Simulation summary

compound & case & method & remark & result \\
\hline
amorphous In-Ga-Zn oxide (In:Ga:Zn = 1:2:1) & O atom (bonded to 1 In, 1 Ga and 2 Zn; 2.99 Å from the defect) at an O vacancy holding one H (charge +1; as H on metal; the missing O was bonded to 1 In and 2 Ga; nearest metals Ga at 1.6 Å, Ga at 2.8 Å, In at 2.8 Å, In at 2.9 Å and Zn at 3.2 Å) & LAK on r²SCAN geometries & such values missed their lab check; a learned potential made the glass & quadrupole coupling C_Q of ¹⁷O -1.88 MHz \\
amorphous GaZnO_x (Ga/Zn = 1/1) & O atom (bonded to 2 Ga and 1 Zn; 3.70 Å from the defect) at an O vacancy holding one H (charge -1; as H on metal; the missing O was bonded to 2 Ga and 1 Zn; nearest metals Ga at 1.7 Å, Ga at 2.0 Å, Zn at 2.2 Å, Ga at 3.6 Å and Ga at 3.6 Å) & r2SCAN & such values missed their lab check; a learned potential made the glass; metals trap two of the electrons & quadrupole coupling C_Q of ¹⁷O 5.74 MHz; field-gradient asymmetry η 0.20 \\
amorphous In-Ga oxide (In:Ga = 1:2) & O atom (bonded to 2 In and 1 Ga; 3.34 Å from the defect) at an O vacancy (charge +2; the missing O was bonded to 3 Ga; nearest metals Ga at 2.1 Å, Ga at 2.4 Å, Ga at 2.5 Å, In at 3.2 Å and Ga at 3.3 Å) & r2SCAN & such values missed their lab check; a learned potential made the glass & quadrupole coupling C_Q of ¹⁷O 5.13 MHz; field-gradient asymmetry η 0.44 \\
amorphous In-Ga-Zn oxide (In:Ga:Zn = 1:4:1) & O atom (bonded to 3 Ga and 1 Zn; 2.60 Å from the defect) at interstitial H (charge -1; as H on metal; nearest metals Ga at 1.6 Å, Zn at 1.8 Å, Ga at 2.8 Å, Ga at 2.9 Å and In at 3.1 Å) & HSE06 on r²SCAN geometries & such values missed their lab check; a learned potential made the glass; usually not the lowest form at this charge; includes a lasting rearrangement of the glass & quadrupole coupling C_Q of ¹⁷O -2.59 MHz \\
amorphous InZnO_x (In/Zn = 1/1) & O atom (bonded to 1 In and 3 Zn; 2.55 Å from the defect) at interstitial H (charge -1; as a hydroxyl; nearest metals In at 2.2 Å, Zn at 2.3 Å, Zn at 2.3 Å, Zn at 2.5 Å and Zn at 2.8 Å) & HSE06 on r²SCAN geometries & such values missed their lab check; a learned potential made the glass; it may ionize in a larger cell; metals trap two of the electrons, and in HSE06 such forms are almost never as stable as charge +1 & quadrupole coupling C_Q of ¹⁷O 2.17 MHz \\
amorphous InZnO_x (In/Zn = 1/3) & O atom (bonded to 4 Zn; 3.88 Å from the defect) at an O vacancy holding one H (charge -1; as H on metal; the missing O was bonded to 3 In and 1 Zn; nearest metals In at 1.6 Å, In at 2.0 Å, Zn at 2.3 Å, In at 2.7 Å and In at 3.6 Å) & HSE06 on r²SCAN geometries & such values missed their lab check; a learned potential made the glass; it may ionize in a larger cell; metals trap two of the electrons, and in HSE06 such forms are almost never as stable as charge +1 & quadrupole coupling C_Q of ¹⁷O -2.72 MHz \\
amorphous InGaZnO4 (cooled at 270 K/ps) & O atom (bonded to 2 Ga and 1 Zn; 3.24 Å from the defect) at an O vacancy with one H 4.0 Å away (charge -1; as H on metal; the missing O was bonded to 2 In and 1 Ga; the metals nearest to the vacant site are Zn at 1.7 Å, In at 2.0 Å, In at 2.5 Å, Zn at 3.0 Å and Ga at 3.5 Å) & LAK on r²SCAN geometries & such values missed their lab check; a learned potential made the glass; it may ionize in a larger cell; metals trap two of the electrons, and in HSE06 such forms are almost never as stable as charge +1 & quadrupole coupling C_Q of ¹⁷O 5.06 MHz \\
amorphous oxide with a metal composition of In:Ga:Zn = 10:1:1 & O atom (bonded to 3 In and 1 Ga; to 3 In without the defect; 3.52 Å from the defect) at interstitial H (charge +1; as a hydroxyl; nearest metals Ga at 2.4 Å, In at 2.6 Å, In at 2.8 Å, In at 2.9 Å and Zn at 3.2 Å) & r2SCAN & such values missed their lab check; a learned potential made the glass; includes a lasting rearrangement of the glass & quadrupole coupling C_Q of ¹⁷O -2.09 MHz; field-gradient asymmetry η 0.63 \\
amorphous oxide with a metal composition of In:Ga:Zn = 3:1:1 & O atom (bonded to 3 In and 1 Zn; 3.84 Å from the defect) at an O vacancy holding one H (charge +1; as H on metal; the missing O was bonded to 2 In and 2 Zn; nearest metals Zn at 1.9 Å, Zn at 1.9 Å, In at 2.1 Å, In at 2.5 Å and Zn at 3.7 Å) & r2SCAN & such values missed their lab check; a learned potential made the glass & quadrupole coupling C_Q of ¹⁷O -1.46 MHz; field-gradient asymmetry η 0.46 \\
amorphous In-Ga oxide (In:Ga = 1:5) & O atom (bonded to 3 Ga; 3.89 Å from the defect) at an O vacancy (charge +2; the missing O was bonded to 3 Ga; nearest metals Ga at 1.9 Å, Ga at 2.2 Å, Ga at 2.8 Å, Ga at 3.0 Å and Ga at 3.3 Å) & HSE06 on r²SCAN geometries & such values missed their lab check; a learned potential made the glass; includes a lasting rearrangement of the glass; the sign means little, as η is near 1 & quadrupole coupling C_Q of ¹⁷O 5.28 MHz \\
amorphous oxide with a metal composition of In:Ga:Zn = 2:1:1 & O atom (bonded to 2 In, 1 Ga and 1 Zn at 1.93 to 2.44 Å), defect-free, quenched sample 8 & r2SCAN & such values missed their lab check; a learned potential made the glass & quadrupole coupling C_Q of ¹⁷O -3.52 MHz; field-gradient asymmetry η 0.55 \\
amorphous InZnO_x (In/Zn = 1/2) & O atom (bonded to 4 In; 2.63 Å from the defect) at an O vacancy (charge 0; the missing O was bonded to 2 In and 2 Zn; nearest metals Zn at 1.7 Å, In at 2.1 Å, In at 2.1 Å, Zn at 2.7 Å and Zn at 3.3 Å) & LAK on r²SCAN geometries & such values missed their lab check; a learned potential made the glass; it may ionize in a larger cell & quadrupole coupling C_Q of ¹⁷O 1.95 MHz \\